C15H16ClNO2S (space group P-1) by r2SCAN+rVV10 -> N 2p orbital occupancy per atom 3.9, barycentre of the filled part of the N 2p band referenced to the valence band edge E_v -4.89 eV, S 3p orbital occupancy per atom 1.5, barycentre of the filled part of the S 3p band referenced to the valence band edge E_v -7.33 eV, Cl 3p orbital occupancy per atom 5.1, barycentre of the filled part of the Cl 3p band referenced to the valence band edge E_v -3.03 eV
K2Ca2WO6 (space group C2/m) by r2SCAN meta-GGA -> average volume per atom 16 Å³/atom